Computed values

We ran r²SCAN+rVV10 with HSE06 band edges on Co_{i} in orthorhombic Sb2S3 (each chemical potential set to the energy per atom of the pure element) (remark: a lower state may be missing; not checked against measurements) and found that its formation energy with Fermi level in mid gap is 0.35 eV and its most stable charge with Fermi level in mid gap is 1 e.